DFT results

| formula | symmetry | case | functional | remark | result | expt. |
|---|---|---|---|---|---|---|
| chalcopyrite magnesium silicon diphosphide | - | Ga incorporated on the Mg sublattice (Ga_Mg), 1 in 16 | LDA | - | computed largest eigenvalue gap in the neighborhood of the Fermi level 1.268 eV; computed energy separation between the highest filled and lowest empty states 0.000 eV | undoped MgSiP2 (chalcopyrite, I-42d): band gap = 2.03 eV (298 K, pseudodirect, E perpendicular to c, photoconductivity) |
| corundum-type divanadium trioxide(112̄0) surface | R3̄c, no. 167 | 4.8 Å film | r2SCAN | - | workfunction 4.0 eV | V2O3 (R-3c): work function = 4.9 eV (photoemission spectroscopy) |
| SnGe₄C(100) surface | I4̄m2, no. 119 | 3.8 Å film, hydrogen-capped | r2SCAN | - | VBM depth below vacuum 4.2 eV | - |
| Si₈Ge₃Sn₅ | P1, no. 1 | B incorporated on the Si sublattice (B_Si) (site 5 of 8), 1 in 16 | r2SCAN | - | energy of substitution 0.8 eV | - |
| VAu₆Ag | P4/mmm, no. 123 | - | PBEsol+DMFT | - | largest lasting magnetic moment of any d shell in the paramagnetic regime 3.254 μ_B; maximum equal-time d-shell moment 3.426 μ_B | - |
| Sb2Te5 | C2/m | - | rVV10 | without LO-TO splitting | highest-frequency Γ mode without LO–TO splitting 164 cm⁻¹ | - |
| Mg2GaBiO6 | R3 | neutral Ga vacancy, 40-atom cell | rMS-RPBEl | - | net μ_spin per cell 3 μ_B; maximum local spin moment 0.605 μ_B | - |
| CoPtCu3 | Cm | - | HSE06 | - | atomic volume 13 Å3/atom | - |
| Pd₄NiAl₅(110) surface | P4/mmm, no. 123 | 8.5 Å film | r2SCAN+rVV10 | - | E_surf 1.6 J m⁻² | - |
| InGa₆PN₃Sb₃ | Cm, no. 8 | - | PBEsol | - | formation energy per atom 0.0 eV per atom | - |
| FrPbBi | Imm2, no. 44 | - | PET-MAD-S 1.6 (machine-learned potential) | doubtful: it relaxed to a cell whose proportions differ from the given one's by over 8% | isotropic shear modulus μ (Hill approximation) 5.72 GPa; E_VRH 14.82 GPa; ν_VRH 0.294; polycrystalline longitudinal sound velocity 1.569 km s⁻¹; shear sound speed (polycrystalline) 0.847 km s⁻¹; ΘD (elastic) 79.52 K | - |
| Sr₂Sb₂Te(101) surface | I4/mmm, no. 139 | 8.3 Å film | r2SCAN+SOC | - | E_vac − E_CBM 2.4 eV | - |
| Mn₃Ge₂ | R3̄m, no. 166 | - | r2SCAN | - | net magnetization 1.6 μB per atom | - |
| Ta₅Ru₆Ni(001) surface | Immm, no. 71 | 19.1 Å film | r2SCAN | - | electronic DOS in a window of about ±0.2 eV centered on the Fermi energy 0.604 states/eV per atom | - |
| Ga₃Al₂N₂P₃ | Cm, no. 8 | - | HSE06 | - | computed largest eigenvalue gap in the neighborhood of the Fermi level 0.920 eV; computed energy separation between the highest filled and lowest empty states 0.920 eV | - |
| Zr₈N₂O₃(110) surface | C2/m, no. 12 | 11.0 Å film | vdW-DF-cx | - | workfunction 2.5 eV | - |